Task: estimate the DD-RSH-CAM, as a correction to r2SCAN result for a Mg₃Te₂Se(010) slab [Cc] (against: CdTe).
Answer: ionisation energy by DD-RSH-CAM 6.84 eV and electron affinity by DD-RSH-CAM 2.96 eV

Task: estimate the DD-RSH-CAM, as a correction to r2SCAN+rVV10 result for a CuGaSnS₄(100) slab [I4̄] (remark: a learned potential puts a cut that couldn't be used 0.06 J/m² lower).
Answer: ionisation energy by DD-RSH-CAM 7.07 eV and electron affinity by DD-RSH-CAM 4.24 eV

Q: What does DD-RSH-CAM, as a correction to r2SCAN give for a rhombohedral Al₄C₃(112̄0) slab [R3̄m]?
A: The ionisation energy by DD-RSH-CAM is 5.14 eV and the electron affinity by DD-RSH-CAM is 2.82 eV.

Q: What does DD-RSH-CAM, as a correction to r2SCAN give for the (100) surface of Mg2PN3 [Cmc21] (remark: about 1.2 eV more on a face of like energy)?
A: The ionisation energy by DD-RSH-CAM is 4.86 eV and the electron affinity by DD-RSH-CAM is -1.15 eV.